DFT results

With AM05, we obtain for cinnabar-type HgTe a direction-averaged hole mass m$_{h}$ (harmonic mean) of 0.639 mₑ. In the lab, HgTe (F-43m) shows a hole mass of 0.5 m_e (density-of-states). With PBEsol, we obtain for tetragonal ordered Ba$_{0.5}$Sr$_{0.5}$HfO$_{3}$ in P4/mmm ([110] axis strained uniaxially by +1.2%) (remark: doubtful) a direction-averaged hole mass m$_{h}$ (harmonic mean) of 1.183 mₑ. Calculations on orthorhombic GaLiS$_{2}$ in Amm2 with PBEsol (remark: doubtful) yield a direction-averaged hole mass m$_{h}$ (harmonic mean) of 0.985 mₑ. Calculations on hexagonal ZrSiC$_{2}$ in P6$_{3}$mc (-3% (0001) biaxial strain) with GLLB-SC yield a direction-averaged hole mass m$_{h}$ (harmonic mean) of 0.656 mₑ.